First-principles data

LAK on r2SCAN geometries predicts that a Zn atom (bonded to 4 O; 3.42 Å from the defect) at interstitial H (charge -1; as a hydroxyl; nearest metals Zn at 2.4 Å, Ga at 2.4 Å, Zn at 2.6 Å, Ga at 2.9 Å and Zn at 3.2 Å) in amorphous In-Ga-Zn oxide (In:Ga:Zn = 1:3:6) (remark: such values missed their lab check; a learned potential made the glass; it may ionize in a larger cell; metals trap two of the electrons, and in HSE06 such forms are almost never as stable as charge +1; the sign means little, as η is near 1) has a quadrupole coupling C_Q of ⁶⁷Zn of -19.5 MHz. a collision-limit estimate on ωB97M-V//PBE0-D3(BJ) gives the gas-phase reaction B(SiMe3)3 → B(SiMe3)2 + SiMe3 (remark: not checked against measurements) a log10 of an upper bound on the high-pressure rate constant in s⁻¹ (200 °C) of -18.2, a log10 of an upper bound on the high-pressure rate constant in s⁻¹ (300 °C) of -11.4 and a log10 of an upper bound on the high-pressure rate constant in s⁻¹ (400 °C) of -6.6. LAK on r2SCAN geometries gives a Ga atom (bonded to 4 O at 1.81 to 1.95 Å) (the higher in coupling of 2 such) in a-InGaZnO₄ (low density, 4.75 g/cc) (quenched sample no. 4, free of defects) (remark: such values missed their lab check; a learned potential made the glass) a quadrupole coupling C_Q of ⁷¹Ga of 24.1 MHz. HSE gives Re on Hf's site in monoclinic HfO2 (P21/c) (net spin 0 μB at charge +3 and 1 μB at charge +2) (remark: such energies were too low in their lab check) a vertical emission energy if radiative (electron capture at charge +3) of 3.57 eV and a vertical photoionization energy (electron release from charge +2) of 5.36 eV. RPBE//r2SCAN+rVV10 predicts that the clean Mo(110) surface after uptake of 10.7 H atoms/nm² (periodic surface cell, 0.84 nm² in area) (remark: r2SCAN+rVV10 missed its lab check on level shifts) has a work function of 4.48 eV and a change in work function from the unmodified surface of 0.10 eV. harmonic transition-state theory on rev-vdW-DF2 predicts that CHCHO(a) → HCO(a) + CH(a) on the copper (111) surface (remark: this method missed its lab check on barriers) has a log10 of the forward rate constant in s⁻¹ (200 °C) of -6.3, a log10 of the forward rate constant in s⁻¹ (300 °C) of -2.9, a log10 of the forward rate constant in s⁻¹ (400 °C) of -0.6 and a log10 of the backward rate constant in s⁻¹ (300 °C, per site at unit coverages) of 11.4. a collision-limit estimate on r2SCAN-D4//PBE0-D3(BJ) gives the gas-phase reaction SiH3(OCH2CF3) → SiH3 + OCH2CF3 (remark: not checked against measurements) a log10 of an upper bound on the high-pressure rate constant in s⁻¹ (200 °C) of -28.6, a log10 of an upper bound on the high-pressure rate constant in s⁻¹ (300 °C) of -20.3 and a log10 of an upper bound on the high-pressure rate constant in s⁻¹ (400 °C) of -14.5. r2SCAN ΔSCF on r2SCAN+rVV10 geometries gives a Ti atom (bonded to 4 Cl, and to Ru of the surface) of intact adsorbed TiCl4 on bare RuAl(110) surface (coverage = 1.00/nm2) (remark: not checked against measurements; partly dissociated, with a bond stretched by over 18%; at best metastable, as a reacted form is lower; less sure for a transition metal in a compound) a core-level Ti 2p3/2 binding-energy shift (relative to Ti bonded to 4 Cl in gaseous TiCl4, after adding the adsorbate-free surface's work function) of -5.49 eV, an initial-state part of the Ti 2p3/2 shift (relative to Ti bonded to 4 Cl in gaseous TiCl4, after adding the adsorbate-free surface's work function) of -2.00 eV and a final-state (screening) part of the Ti 2p3/2 shift (relative to Ti bonded to 4 Cl in gaseous TiCl4, after adding the adsorbate-free surface's work function) of -3.49 eV. HSE06 on r2SCAN+rVV10 geometries gives HfO₂ (polar orthorhombic, No. 29) doped with Gd and Nb on 3.12% and 3.12% of the cation sites respectively (stress-free boundary conditions, one quasirandom Hf₃₀GdNbO₆₄ simulation cell, whole-cell polarization switching that swaps polar and spacer layers) (remark: another path to the same state is lower; 4f levels left out) a calculated band gap (at the transition state) of 5.1 eV. transition-state theory on HSE06-D3(BJ)//r2SCAN+rVV10 predicts that the reaction H2S(g) → SH* + H* (dissociative adsorption) at the two atoms of one dimer (bare Si and bare Si) on Si(001)-(2×1):Cl surface, apart from the reacting sites (slab model with a 2.36 nm² lateral cell) (remark: r2SCAN+rVV10 missed its lab check on barriers) has a log10 of the rate constant of crossing the barrier in s⁻¹ (from the adsorbed state, 400 °C) of 11.2, a log10 of the rate constant of crossing the barrier in s⁻¹ (from the adsorbed state, 600 °C) of 11.6, a log10 of the rate constant of crossing the barrier in s⁻¹ (from the adsorbed state, 800 °C) of 11.8 and a log10 of the rate constant of crossing the barrier in s⁻¹ (from the adsorbed state, 1000 °C) of 12.0. optB88-vdW//rev-vdW-DF2 predicts that the reaction TiH(NH)F* → TiHF* + NH* on N/Ti-terminated TiN(100) (remark: the same calculation in rev-vdW-DF2 missed its lab check; the saddle has no imaginary mode on a rigid slab) has an activation barrier from the adsorbed reactant of 2.56 eV. rev-vdW-DF2 gives a single S_Ru defect on a site 3.9 Å under the stepped (101̄5) surface of Ru (remark: this method missed its lab check on pure metals) a substitution energy (S taken from gaseous H2S minus H2, Ru returned to solid Ru) of 1.72 eV. transition-state theory on ωB97M-V//r2SCAN+rVV10 predicts that the reaction O-H* + Si(nPr)Cl3 → O-Si(nPr)Cl2* + HCl (Si(nPr)Cl3 = trichloro(propyl)silane) on methylated a-SiO₂ (SiOCH model) with 2.8 Si-CH₃ and 1.4 OH per nm² (1.45 nm² surface unit cell, gas-phase pressure of 10 Pa) (remark: not checked against measurements; one patch of a glass that a learned potential made; the slab may have a lower form) has a Arrhenius activation energy of desorption of the gaseous product (250 °C) of 0.22 eV and a log10 of the rate constant of desorption of the gaseous product in s⁻¹ (250 °C) of 12.5. PBEsol (partly with r2SCAN force constants) + T-matrix and Boltzmann transport gives an Y substitutional on Si (Y_Si) in β-Si₃N₄ (-1 charge state, 1 × 10²⁰ defects per cm³, excluding scattering by free carriers, isotropic average) (remark: the same calculation in r2SCAN missed its lab check on dopants that give free carriers; this method makes the pure crystal's conductivity far too high) a lattice thermal conductivity at 300 K (with only the defect's mass change) of 88.5 W/(m K). RPBE//r2SCAN+rVV10 gives MgO(100), initially unterminated, after 11.4 O/nm² were exchanged for 2 F each (periodic surface cell, 1.41 nm² in area) (remark: a rebuilt layer, which a real surface needn't reach; the slab may be too thin) a shift of the vacuum level from the unmodified surface (against the potential deep in the slab) of 1.02 eV. rev-vdW-DF2 predicts that Al(CH₃)₃ on the Al/Ni-terminated (110) facet of NiAl after preadsorption of 1.8 Cp rings per nm² (slab area 1.64 × 10⁻¹⁴ cm² per cell) has a net Bader charge on the adsorbate of -0.16 e, a work function change on adsorption of 0.41 eV and a highest harmonic wavenumber of the adsorbate of 2985 cm-1.